Simulation summary

otherwise passivated Si(001)-(2×1):Cl surface, reaction SbH3(g) → SbH2* + H* (dissociative adsorption) at the two atoms of one dimer (bare Si and bare Si), cell area 2.36 nm² by transition-state theory on rev-vdW-DF2//r²SCAN+rVV10 (remark: r2SCAN+rVV10 missed its lab check on barriers) -> base-10 log of the elementary-step rate constant, in s⁻¹, from the adsorbed initial state at 400 °C 10.1, base-10 log of the elementary-step rate constant, in s⁻¹, from the adsorbed initial state at 600 °C 10.7, base-10 log of the elementary-step rate constant, in s⁻¹, from the adsorbed initial state at 800 °C 11.1, base-10 log of the elementary-step rate constant, in s⁻¹, from the adsorbed initial state at 1000 °C 11.4